The (001) surface of AlPO4 in P21 (9.0 Å film) was studied in PBEsol (remark: doubtful: it includes the strain energy of another functional's geometry), where its surface energy equals 0.9 J/m2.

Within PBEsol, Cd substituting for In in InBi in F-43m (1 in 16) (remark: doubtful) is found to have a substitution energy of 0.2 eV.